We ran r2SCAN on Si: the Si(001) surface with 1 Cl, 1 Ge and 3 H added, structure c76851 and found that its ΔE vs. initial structure is -0.79 eV.
We ran PBEsol on Al2O3: α-Al2O3 with 1 C, 1 N and 1 O added, and 2 Al removed, in charge state −1, structure cd7a25 and found that its ΔE vs. initial structure is -1.84 eV.
We ran r2SCAN on GaN: GaN with 2 N added, in charge state +1, structure 8ef8e0 and found that its ΔE vs. initial structure is -0.84 eV.
When HfO2: polar orthorhombic HfO2 with 1 N added and 3 O removed, in charge state −1, structure 3508c7 is calculated with PBEsol, the ΔE vs. initial structure is -0.37 eV.
When SiO2: α-quartz with 1 B, 2 O and 1 H added, structure 81e25e is calculated with PBEsol, the ΔE vs. initial structure is -13.63 eV.
We ran PBEsol on MgO: MgO with 4 H added and 1 Mg removed, in charge state +2, structure 238b28 and found that its ΔE vs. initial structure is -0.81 eV.
When ZrO2: monoclinic ZrO2 with 2 Al and 1 Cl added, and 2 Zr removed, in charge state −1, structure db5f27 is calculated with PBEsol, the ΔE vs. initial structure is -1.12 eV.
We ran PBEsol on Ru(0001) + 1 Cu + 1 O + 1 H (structure 909087) and found that its ΔE vs. initial structure is -2.23 eV.
When CdTe: CdTe with 1 As and 3 Se added, and 3 Te removed, in charge state +1, structure 92964d is calculated with r2SCAN, the ΔE vs. initial structure is -0.06 eV.
We ran PBEsol on BN: monolayer hexagonal BN with 1 B, 1 F and 1 O added, and 2 N removed, structure d7e28b and found that its ΔE vs. initial structure is -0.36 eV.
We ran PBEsol on Ge: germanium with 1 B, 1 C and 1 H added, and 2 Ge removed, structure 2ba5be and found that its ΔE vs. initial structure is 0.10 eV.
When MoS2: monolayer MoS2 with 2 Ni and 1 Re added, and 1 Mo and 1 S removed, structure 61b495 is calculated with PBEsol, the ΔE vs. initial structure is -0.35 eV.
When SiC: 4H-SiC with 3 O added, structure 15e4c9 is calculated with PBEsol, the ΔE vs. initial structure is 0.26 eV.